We ran LDA on La2Ir2ZnPd (C2/m) (remark: doubtful: it includes the strain energy of another functional's geometry) and found that its mixing energy relative to LaIrPd and LaIrZn in the Imma structure is -60.55 meV atom⁻¹.